formula & symmetry & case & theory & result \\
\hline
monoclinic BiSb3Te6 & Cm, no. 8 & neutral Te vacancy defect (Vac(Te)) (next to 1 Bi and 2 Sb), 30 atoms/cell & r2SCAN+D3(BJ) & mean outward shift of the defect site's first shell of neighbours -0.241 Å; largest shift of a host atom 0.564 Å \\
PtNiSi2 & Pmc21 & (010) surface, 17.2 Å film & LDA & work function 4.97 eV \\